Simulation summary

PBEsol predicts that monoclinic CdPb$_{2}$Se$_{4}$Sn (space group Pm, #6) (remark: without LO-TO splitting) has a highest phonon wavenumber at q = 0 (without LO–TO splitting) of 186 cm⁻¹.
PBEsol predicts that Pb3S2Se (space group C2/c) (-2.4% biaxial strain in the (001) plane, other dimensions held) (remark: without LO-TO splitting) has a highest phonon wavenumber at q = 0 (without LO–TO splitting) of 223 cm⁻¹.
PBEsol gives SbVO4 (space group I41/amd) (remark: without LO-TO splitting) a highest phonon wavenumber at q = 0 (without LO–TO splitting) of 844 cm⁻¹.
r2SCAN+D3(BJ) predicts that hexagonal NiO$_{2}$ (space group P6$_{3}$mc, #186) ((0001) biaxial strain, ε$_{∥}$ = +1.5%, ε$_{⊥}$ = 0) (remark: without LO-TO splitting) has a highest phonon wavenumber at q = 0 (without LO–TO splitting) of 675 cm⁻¹.